First-principles data

MgIr4Zn2Ge in P4/mmm, No. 123, 193Ir nuclear gamma resonance (NGR) spectrum by r2SCAN => quadrupole splitting ΔEQ of Ir -0.77 mm/s, Ir-site Vzz -4.47 ×10²¹ V/m², iridium electric field gradient (EFG) asymmetry parameter 0.86
La2IrAuZn4 in Amm2, No. 38 by r2SCAN => magnitude of e²qQ/h at the Au site 383 MHz, highest zero-field quadrupole resonance frequency of the Au nuclei 192 MHz
Ag2HgSnSeS3 in Cm, No. 8, vacancy on the S sublattice, site 4b, x/a = 0.36, y/b = 0.26, z/c = 0.24 by HSE06 (remark: further charges may be stable) => (2+/0) CTL above the VBM 0.25 eV, (2+/0) CTL below the CBM 0.56 eV
TiF3 in Cmmm, No. 65 by GW (G0W0@r2SCAN) => calculated band gap Eg 2.3 eV